Simulation summary

## clean Ru(0001) surface, tricarbonyl(trimethylenemethane)ruthenium adsorbed on a full inhibitor layer of CF3COOH (bound by CF3COOH → C2O2F3* + ½ H2; 6.3 per nm²), supercell area of 1.57 nm²
rev-vdW-DF2//r²SCAN+rVV10 results
remark: not checked against measurements
molecular ΔE_ads (negative for binding): -0.27 eV

## tetragonal (P42/nmc) HfO2:Ba with Ba at a cation-site fraction of 3.12% and compensating V_O at an O-site fraction of 1.56%, polar-phase (111) in-plane lattice, ε∥ = -2%, this phase in its lowest-energy epitaxial orientation, single quasirandom Hf31BaO63 supercell
r2SCAN results
remark: the same calculation in r2SCAN+rVV10 missed its lab check; the tetragonal cell is distorted, and is tetragonal only on average
ΔE vs. polar Pca21 film: 34.6 meV per formula unit

## bixbyite Y2O3, point defect Cu_i, Δμi = 0 for all elements, relative to the elemental phases
rev-vdW-DF2 with HSE06 band edges results
remark: a lower state may be missing; not checked against measurements
defect formation energy E^f for a mid-gap Fermi level: 2.27 eV
thermodynamically stable charge state at EF = E_VBM + Eg/2: 1 e

## freestanding ZrO2 membrane with (101) faces and 8 cation layers, derived from the centrosymmetric Pbcn polymorph, indices for (a, b, c) = (5.0, 5.6, 5.2) Å, 3 H2O(ads) per 41 Å² on each side
LDA on r²SCAN+rVV10 geometries results
remark: not checked against measurements; the Pbcn crystal isn't quite a minimum; sensitive to the arrangement of H
vacuum-level difference ΔE_vac between the two sides (absolute value): 0.00 eV

## α-Al2O3 in R-3c, point defect Al_i, charge -2, spin 1/2, about C3 symmetry, nucleus: O with 4 Al at 1.82 to 2.00 Å, 3.67 Å from the atom with the most spin, mean of 3 alike
PBEsol on HSE06 geometries results
remark: the state is in doubt
isotropic ¹⁷O hyperfine constant A_iso: -1.74 MHz
anisotropic ¹⁷O hyperfine coupling constant b (A∥ = a + 2b): -0.30 MHz
quadrupolar coupling constant χ of oxygen-17: 2.08 MHz
Voronoi atomic spin population ρ: 0.002 electrons

## the reaction cyclo[C(C)CCHCHCH]* → CCHCHCHCC* on Al/Sc-terminated Al3Sc(111)
rev-vdW-DF2 results
remark: this method missed its lab check
forward barrier Ea,fwd, referenced to the adsorbed reactant: 0.74 eV

## gas-phase dissociation GaCl(OEt)⁻ → GaCl + OEt⁻
ωB97M-V//ωB97X-D3(BJ) results
remark: not checked against measurements
ΔE of dissociation at 0 K: 2.55 eV

## clean amorphous InGaZnO4, O atom (in ClMoO2; bonded to Mo, and to Ga of the surface) of reacted MoO2Cl2 (split into ClMoO2 (on Ga and O) and Cl (on Zn)), areal coverage of 0.86 per square nanometer
r²SCAN ΔSCF on r²SCAN+rVV10 geometries results
remark: its lab check passed, but had no case like this; one small patch, and a learned potential made the glass; other products may be lower
O 1s XPS binding energy referred to the vacuum level of the surface before adsorption and calibrated to a single measured peak: 538.05 eV
ΔEB(O 1s) relative to the substrate line: 2.01 eV
O 1s initial-state shift vs. the substrate line: 1.95 eV
relaxation contribution to the O 1s chemical shift with respect to the substrate peak: 0.06 eV

## methylated a-SiO2 slab modeling SiOCH, bearing 2.8 Si-CH3 groups and 1.4 OH groups per nm², (1-ethyl-1,4-cyclohexadiene)(ethylbenzene)ruthenium adsorbed on a full inhibitor layer of (dimethylamino)trimethylsilane (bound by SiMe3(NMe2) + H* → SiC3H9* + C2H7N; 0.7 per nm²), surface cell area 1.45 nm², p = 10 Pa
transition-state theory on r²SCAN+rVV10 results
remark: not checked against measurements; crowded by its periodic images; one patch of a glass that a learned potential made; the slab may have a lower form; with estimated vibrations
common logarithm of the fraction of sites occupied by the intact molecule at equilibrium at 250 °C, disregarding reactions: -8.4

## amorphous oxide of In and Zn in the atomic ratio 1:3, O atom (bonded to 4 Zn; 2.80 Å from the defect) at an O vacancy (charge 0; the missing O was bonded to 1 In and 3 Zn; nearest metals Zn at 1.7 Å, In at 1.9 Å, Zn at 2.1 Å, Zn at 2.4 Å and Zn at 3.2 Å)
LAK on r²SCAN geometries results
remark: such values missed their lab check; a learned potential made the glass; it may ionize in a larger cell
¹⁷O quadrupole coupling constant (C_Q): -3.62 MHz

## amorphous indium gallium zinc oxide with an atomic ratio of In:Ga:Zn = 1:2:1, Ga atom (bonded to 5 O; 3.25 Å from the defect) at an O vacancy holding one H (charge -1; as H on metal; the missing O was bonded to 1 In, 1 Ga and 1 Zn; nearest metals Ga at 1.7 Å, In at 2.1 Å, Zn at 2.5 Å, Ga at 2.9 Å and Ga at 3.1 Å)
HSE06 on r²SCAN geometries results
remark: such values missed their lab check; a learned potential made the glass; it may ionize in a larger cell; metals trap two of the electrons, and in HSE06 such forms are almost never as stable as charge +1
nuclear quadrupole coupling constant C_Q of ⁷¹Ga: 8.8 MHz

## 1st intermediate of Si-O cleavage by aq. H2PO4⁻ (SiF3-OSi(OH)3, cluster model for SiO2), 3 further explicit waters, etchant at 1 mol/L, associative path; at this point: adduct
B3LYP-D4/C-PCM results
d(Si–O) for the bond to the leaving group: 1.641 angstrom